First-principles data

We ran PET-OMat-S (machine-learned potential) on W2N in R-3m (at 8 GPa) (remark: without LO-TO splitting) and found that its highest optical phonon frequency at Γ is 641 cm⁻¹.
When RbTaSCl₄ in C2, no. 5 (+2% (010) biaxial strain) is calculated with HSE06 hybrid DFT, the computed lowest direct bandgap is 3.615 eV.
We ran HSE06 hybrid DFT on BaMoSbO₆ in P312, no. 149 and found that its volume is 15.6 Å³ per atom.
When CuCNO in P6₃mc, no. 186 is calculated with r2SCAN meta-GGA, the E_form is -0.17 eV atom⁻¹.
We ran r2SCAN meta-GGA on Al₃N₂Sb in I-4m2, no. 119 (remark: without LO-TO splitting) and found that its highest optical phonon frequency at Γ is 728 cm⁻¹.
We ran r2SCAN meta-GGA on delafossite YCuO2 in R-3m and found that its absorption edge at α = 10 μm⁻¹ is 3.128 eV, its R(589 nm) is 15.75 %, its optical constant n at 589 nm is 2.316, its imaginary part of the refractive index at 589 nm is 0.000, its optical constant n at 193 nm is 2.160 and its imaginary part of the refractive index at 193 nm is 0.901.
We ran rVV10 on SnSi₅P₆ in Cm, no. 8 and found that its volume is 22.0 Å³ per atom.
When NiSi2 in Fm-3m (+4.5% shear strain between [110] and [001]) is calculated with optB88-vdW, the density of states within about 0.2 eV of the Fermi energy is 0.313 states/eV per atom, the average band velocity magnitude at E_F is 6.759 10⁵ m/s, the total energy per atom referenced to zero strain is 4.823 meV per atom and the tangential stress is 2.782 GPa.